Computed values

Formula	Space group	Case	Functional	Remark	Result
Ti2C	Fd-3m, cubic	r2SCAN structure	HSE06	-	Sharvin conductance per unit area through the (001) plane 0.259 ×10¹⁵ S/m²; Sharvin conductance per unit area through the (110) plane 0.267 ×10¹⁵ S/m²; Sharvin conductance per unit area through the (111) plane 0.281 ×10¹⁵ S/m²
CuPtAsS2	Cmc21	r2SCAN structure, axes a < c < b	PBEsol	its Fermi surface is small, so slight doping could change this greatly; it has a gap, or nearly one, in some functional, so may be no metal	Sharvin conductance per unit area through the (111) plane 0.0438 ×10¹⁵ S/m²
Lu2Ni2In	Cmmm, orthorhombic	r2SCAN structure, axes c < a < b	LAK	-	Sharvin conductance per unit area through the (111) plane 0.686 ×10¹⁵ S/m²
Rb2Zn5Sb4	Cmcm, orthorhombic	r2SCAN structure, axes b < a < c	PBEsol	without dispersion, so weakly bound layers or chains may lie too far apart; its Fermi surface is small, so slight doping could change this greatly; it has a gap, or nearly one, in some functional, so may be no metal	Sharvin conductance per unit area through the (001) plane 0.0357 ×10¹⁵ S/m²; Sharvin conductance per unit area through the (100) plane 0.0427 ×10¹⁵ S/m²; Sharvin conductance per unit area through the (010) plane 0.0281 ×10¹⁵ S/m²; Sharvin conductance per unit area through the (110) plane 0.0335 ×10¹⁵ S/m²; Sharvin conductance per unit area through the (101) plane 0.0416 ×10¹⁵ S/m²; Sharvin conductance per unit area through the (011) plane 0.0300 ×10¹⁵ S/m²
Ti2InN MAX phase	-	r2SCAN structure	HSE06	-	Sharvin conductance per unit area through the (0001) plane 0.475 ×10¹⁵ S/m²; Sharvin conductance per unit area through the (10-10) plane 0.400 ×10¹⁵ S/m²; Sharvin conductance per unit area through the (11-20) plane 0.400 ×10¹⁵ S/m²; Sharvin conductance per unit area through the (10-11) plane 0.409 ×10¹⁵ S/m²
ε-Au3In	-	with the a axis shorter than b	r2SCAN+SOC	not checked against measurements	Sharvin conductance per unit area through the (111) plane 0.772 ×10¹⁵ S/m²; orientation-averaged ballistic conductance per unit area 0.762 ×10¹⁵ S/m²
Zr3Cu4Ge2	P-62m	r2SCAN structure	r²SCAN	-	Sharvin conductance per unit area through the (0001) plane 0.206 ×10¹⁵ S/m²; Sharvin conductance per unit area through the (10-10) plane 0.221 ×10¹⁵ S/m²; Sharvin conductance per unit area through the (11-20) plane 0.220 ×10¹⁵ S/m²; Sharvin conductance per unit area through the (10-11) plane 0.228 ×10¹⁵ S/m²
Li4Ba3Bi4	Immm, orthorhombic	r2SCAN structure, axes a < b < c	HSE06	without dispersion, so weakly bound layers or chains may lie too far apart; its Fermi surface is small, so slight doping could change this greatly	Sharvin conductance per unit area through the (111) plane 0.0455 ×10¹⁵ S/m²
heazlewoodite-type Ni3Se2	-	r2SCAN structure	r²SCAN	-	Sharvin conductance per unit area through the (0001) plane 0.386 ×10¹⁵ S/m²; Sharvin conductance per unit area through the (10-10) plane 0.409 ×10¹⁵ S/m²; Sharvin conductance per unit area through the (11-20) plane 0.407 ×10¹⁵ S/m²; Sharvin conductance per unit area through the (10-11) plane 0.414 ×10¹⁵ S/m²
Pt2CdZn	P4/mmm	-	r2SCAN+SOC	not checked against measurements	Sharvin conductance per unit area through the (001) plane 0.700 ×10¹⁵ S/m²; Sharvin conductance per unit area through the (100) plane 0.621 ×10¹⁵ S/m²; Sharvin conductance per unit area through the (110) plane 0.558 ×10¹⁵ S/m²; Sharvin conductance per unit area through the (101) plane 0.607 ×10¹⁵ S/m²; Sharvin conductance per unit area through the (111) plane 0.578 ×10¹⁵ S/m²; orientation-averaged ballistic conductance per unit area 0.620 ×10¹⁵ S/m²
beta-WB	Cmcm	-	r²SCAN	not checked against measurements	Sharvin conductance per unit area through the (001) plane 1.23 ×10¹⁵ S/m²; Sharvin conductance per unit area through the (100) plane 0.924 ×10¹⁵ S/m²; Sharvin conductance per unit area through the (010) plane 0.982 ×10¹⁵ S/m²; Sharvin conductance per unit area through the (110) plane 0.944 ×10¹⁵ S/m²; Sharvin conductance per unit area through the (101) plane 1.06 ×10¹⁵ S/m²; Sharvin conductance per unit area through the (011) plane 1.19 ×10¹⁵ S/m²
La2Al2I	P63/mmc	r2SCAN structure	HSE06	without dispersion, so weakly bound layers or chains may lie too far apart	Sharvin conductance per unit area through the (0001) plane 0.0919 ×10¹⁵ S/m²; Sharvin conductance per unit area through the (10-10) plane 0.294 ×10¹⁵ S/m²; Sharvin conductance per unit area through the (11-20) plane 0.300 ×10¹⁵ S/m²; Sharvin conductance per unit area through the (10-11) plane 0.289 ×10¹⁵ S/m²
SrAu5	P6/mmm	-	RPBE	not checked against measurements	Sharvin conductance per unit area through the (0001) plane 0.693 ×10¹⁵ S/m²; Sharvin conductance per unit area through the (10-10) plane 0.485 ×10¹⁵ S/m²; Sharvin conductance per unit area through the (11-20) plane 0.503 ×10¹⁵ S/m²; Sharvin conductance per unit area through the (10-11) plane 0.649 ×10¹⁵ S/m²; orientation-averaged ballistic conductance per unit area 0.583 ×10¹⁵ S/m²
YIrGe	Pnma, orthorhombic	r2SCAN structure, axes b < a < c	r²SCAN	-	Sharvin conductance per unit area through the (111) plane 0.274 ×10¹⁵ S/m²
ScFeB4	Pbam, orthorhombic	r2SCAN structure, axes c < a < b	r²SCAN	-	Sharvin conductance per unit area through the (111) plane 0.299 ×10¹⁵ S/m²
Hf2CuGe4	Cmcm, orthorhombic	r2SCAN structure, axes c < a < b	LAK	-	Sharvin conductance per unit area through the (001) plane 0.371 ×10¹⁵ S/m²; Sharvin conductance per unit area through the (100) plane 0.410 ×10¹⁵ S/m²; Sharvin conductance per unit area through the (010) plane 0.190 ×10¹⁵ S/m²; Sharvin conductance per unit area through the (110) plane 0.408 ×10¹⁵ S/m²; Sharvin conductance per unit area through the (101) plane 0.358 ×10¹⁵ S/m²; Sharvin conductance per unit area through the (011) plane 0.370 ×10¹⁵ S/m²